Computed values

rev-vdW-DF2 gives PbSiAs2 (R3m) (at 3 GPa) (remark: doubtful: the cell's symmetry or starting geometry may have kept it from a lower structure) a volume of 26.0 Å³/atom. PET-MAD-S 1.6 (machine-learned potential) predicts that O6ReW (No. 123) has a volume of 13.4 Å³/atom. DFT-r2SCAN gives anatase (O2Ti) (+3% (100) biaxial strain, out-of-plane dimension fixed) (remark: doubtful) a hole mass (harmonic mean over directions) of 1.548 m_e. In experiments on unstrained O2Ti (anatase, I41/amd), the hole mass is 0.8 m_e. DFT-PBEsol gives GeIn4O8 (No. 12) a volume of 13.3 Å³/atom. DFT-PBEsol gives Fe3Mn (No. 10) (+2.25% shear deformation between [001] and [010]) a calculated band gap of 0.00 eV. vdW-DF gives TaTiW2 (No. 47) a volume of 17.1 Å³/atom. optB86b-vdW gives CoMnO6Y2 (No. 187) (remark: not the ground state) a net magnetic moment of 0.56 μB/atom. PET-OMAD-S (machine-learned potential) gives CNTiV (No. 160) a volume of 9.1 Å³/atom. rev-vdW-DF2 gives CuGaO2 (No. 36) (uniaxial strain ε = -0.8% along [001]) a longest distance from Ga to its first shell of neighbours of 1.996 Å and a mean transverse strain of 0.214 %. PBE+rVV10L predicts that MoN3Zr2 (No. 164) (using the HfZr2N3 cell parameters) has a density of states within about 0.2 eV of the Fermi level of 0.537 states/eV per atom. rigid-ion Morse (force field) predicts that ordered Zr0.25Ti0.75O2 (No. 21) (biaxially strained by -1.5% in the (010) plane) has a volume of 12.0 Å³/atom. DFT-PBEsol predicts that ScYN2 (P4/mmm) has a bulk modulus of 186 GPa. DFT-PBEsol gives MgSe6Zn5 (No. 25) a bulk modulus of 62 GPa. PBE+U predicts that AlCo3F12 (No. 229) has a net magnetic moment of 0.75 μB/atom. DFT-PBEsol predicts that BaO6SrZr2 (No. 123) has a formation energy of -3.37 eV/atom. SevenNet-0 (machine-learned potential) predicts that AlFeLa2O6 (No. 123) has a volume of 11.7 Å³/atom.